First-principles data

Calculations on ZnGa(HPO4)(PO4)·2H2O in P21 (non-spin-polarized) with r2SCAN+rVV10 yield a calculated smallest valence-to-conduction band separation at the same k-point of 4.98 eV.
Calculations on Ba2LuCuO4 in P4/mmm with HSE yield a calculated smallest valence-to-conduction band separation at the same k-point of 3.38 eV and a calculated fundamental gap including spin–orbit effects of 3.12 eV.
Calculations on Ge38BiSb7I8 in R3 with HSEsol yield a calculated smallest valence-to-conduction band separation at the same k-point of 1.75 eV, a calculated fundamental gap including spin–orbit effects of 1.50 eV, a density of 6.32 g/cc and an energy relative to competing phases of 11 meV per atom.
Calculations on Zn3Te2Se in Cc with HSE yield a calculated smallest valence-to-conduction band separation at the same k-point of 2.22 eV.
Calculations on ordered PtSe0.5S0.5 in P-4m2 with HSE yield a calculated smallest valence-to-conduction band separation at the same k-point of 1.47 eV.
With HSE, we obtain for BeSr2P2 in Cmc21 a calculated smallest valence-to-conduction band separation at the same k-point of 1.32 eV.
With HSE, we obtain for MnNa2F8 in Pnma a calculated smallest valence-to-conduction band separation at the same k-point of 2.12 eV.
Calculations on WMg3O6 in R-3 with HSE yield a calculated smallest valence-to-conduction band separation at the same k-point of 4.91 eV.